Na1 O4 V2 (P2/c) was studied in r²SCAN+rVV10, where its rigidity modulus equals 31 GPa and its Young modulus equals 83 GPa.
Within r²SCAN+rVV10, cubic K₂Sn₂O₃ is found to have a heat of formation of -1.64 eV/atom.
quartz-type BPO4 (P3121) was studied in DD-r²SCANH, where its bandgap difference (lowest direct − fundamental, DD-r2SCANH) equals 0.17 eV.
Ba1 Fe1 O2 (I4/mmm) was studied in r²SCAN+U, where its heat of formation equals -2.19 eV/atom.
Within PBE, Co7 Si6 Ta4 (Im-3m) is found to have a highest magnetic moment on any atom of 0.59 μB, a magnetization of 0.24 T, an abs(P(EF)) of 70 % and an E(lowest non-FM order) − E(FM) of 28 meV per magnetic atom.
Within r²SCAN+rVV10, Cs2P4S11 (C2) is found to have a calculated band gap of 2.72 eV.
Within r²SCAN+U, Co2 Cs3 O5 (Pm) is found to have a heat of formation of -1.38 eV/atom.
K2Hg3Se4 (Pbcn) was studied in r²SCAN+rVV10, where its volumetric mass density equals 6.34 g/cm^3, its ΔE vs. competing phases equals -29 meV atom⁻¹ and its cohesive energy Ec equals 2.36 eV/atom. Experimentally, it has a density of 6.42 g/cm³ (orthorhombic, 153 K, X-ray density).